Crystal & Space group & System & Method & Remark & Result \\
\hline
single Sb adatom on suspended single-layer 1H-MoS$_2$ in which one vertical S pair is replaced by O & - & - & r²SCAN+rVV10 & this method missed its lab check & maximum binding energy over all sites, relative to the free atom (positive = bound) 0.35 eV; energy relative to bulk Sb at its deepest site 2.44 eV; energy at the global minimum site vs. adatom on the pristine sheet -0.07 eV \\
germanium & #227 & isotropic in-plane tensile strain, (100) orientation, out-of-plane lattice spacing optimized & DFT-PBEsol & - & mean in-plane true stress σ$_∥$ (biaxial ε = 12%) 8.24 GPa; mean in-plane true stress σ$_∥$ (biaxial ε = 14%) 8.34 GPa; mean in-plane true stress σ$_∥$ (biaxial ε = 15%) 8.36 GPa; mean in-plane true stress σ$_∥$ (biaxial ε = 15.3%) 8.37 GPa; mean in-plane true stress σ$_∥$ (biaxial ε = 15.5%) 8.33 GPa; mean in-plane true stress σ$_∥$ (biaxial ε = 15.8%) 8.17 GPa \\
interstitial H in amorphous InGaZnO4 (cooled at 270 K/ps) & - & 168-atom sample no. 8, Fermi level at the conduction band minimum, against ½H2 & DD-PBE0 & a learned potential made the glass; not checked against measurements; includes a lasting rearrangement of the glass & formation energy of a hydroxyl with two nearby trapped electrons at the most stable site in charge state -1 -0.73 eV \\
O_i defect in amorphous Ga-Zn oxide, cation ratio Ga:Zn = 1:2 & - & at a site where it rests at charge 0 as a peroxide ion, with O bonded to Zn at 1.97 Å, Ga at 2.21 Å, Zn at 2.24 Å, and O bonded to Zn at 1.93 Å, Zn at 2.00 Å, Fermi level at the conduction band minimum, against ½O2 & DFT-r2SCAN & a learned potential made the glass; not checked against measurements, and a related check on crystals missed; one site in one model & defect formation energy E^f[X^q] for q = 0 0.78 eV \\
hafnon (hafnium silicate) & - & H at an interstitial site (H$_{i}$), q = -1, point group C_2h & HSE06 at r²SCAN's lattice & - & ⟨d(H–Si)⟩ over 2 Si neighbors of the defect H 1.603 Å \\
diamond cubic Si & Fd-3m & C on Si's site next to Pt on Si's site, charge -1, spin 1/2, about Cs symmetry, nucleus: Si with 4 Si at 2.35 to 2.37 Å, 5.96 Å from the atom with the most spin, mean of 2 alike & DFT-HSE06 & - & atomic spin population (Voronoi partitioning) 0.019 electrons; net s-electron spin within the atom's projector augmented-wave sphere 0.003 electrons; integrated p spin density inside the atomic PAW sphere 0.006 electrons \\
W(NtBu)2(NMe2)2 adsorbed on hydroxylated monoclinic HfO2(-111), with 2.3 terminal OH, 2.3 bridging OH and 2.3 H2O per nm² & - & adsorbed as the whole molecule, 0.57 per square nanometre & HSE06-D3//r²SCAN+rVV10 & not checked against measurements & E$_{ad}$ (negative values indicate attraction to the surface) -1.29 eV \\
bixbyite indium oxide & #206 & Si-on-In substitution (Si$_{In}$), S$_6$ site of the In sublattice, net charge +1, 1x10^20 defects per cm^3, ignoring scattering by free electrons and holes & PBEsol (partly with r²SCAN force constants) + T-matrix and Boltzmann transport & the same calculation in r2SCAN missed its lab check on dopants that give free carriers; the defect's scattering is probably a little low & lattice thermal conductivity at 300 K with a boundary scattering length of 20 nm 3.36 W/(m·K); lattice thermal conductivity at 300 K with a boundary scattering length of 100 nm 5.58 W/(m·K); lattice thermal conductivity at 300 K with a boundary scattering length of 1000 nm 9.37 W/(m·K) \\